Simulation summary

## bare tetragonal SrTiO3(001), TiO2-ended, ordered monolayer of the amine C4H11N (R-NH2 → RNH2*, R = butyl)
optB88-vdW on rev-vdW-DF2 geometries results
remark: not checked against measurements; a small difference, which magnifies errors
reaction energy per added molecule (on going from 3.30 to 4.95 per nm², negative if favourable): -1.2 eV

## pristine m-ZrO<sub>2</sub>(-111), ordered monolayer of the phosphonic acid C11H26NO3P (R-PO(OH)2 → RPO3H* + H*, R = 11-aminoundecyl, H* on a surface anion)
BEEF-vdW on rev-vdW-DF2 geometries results
remark: not checked against measurements; a small difference, which magnifies errors; at one density or more, a proton has passed between the heads, so the equation gives their average form; at one density or more, protons moved, so the layer isn't quite the equation's product
reaction energy per added molecule (on going from 2.25 to 4.51 per nm², negative if favourable): -1.6 eV

## pristine m-HfO<sub>2</sub>(001), ordered monolayer of the thiol C6H5F9S (R-SH → RS* + H*, R = 1H,1H,2H,2H-perfluorohexyl, H* on a surface anion)
rev-vdW-DF2 results
remark: not checked against measurements; the surface may rebuild to a lower form; a small difference, which magnifies errors
reaction energy per added molecule (on going from 2.53 to 3.79 per nm², negative if favourable): -1.6 eV

## bare (101)-oriented anatase TiO<sub>2</sub> substrate, ordered monolayer of the carboxylic acid C12H22O2 (R-COOH → RCOO* + H*, R = undec-10-enyl, H* on a surface anion)
r²SCAN+rVV10 on rev-vdW-DF2 geometries results
remark: not checked against measurements; a small difference, which magnifies errors
reaction energy per added molecule (on going from 2.58 to 3.45 per nm², negative if favourable): -2.2 eV
reaction energy per added molecule (on going from 3.45 to 5.17 per nm², negative if favourable): -1.9 eV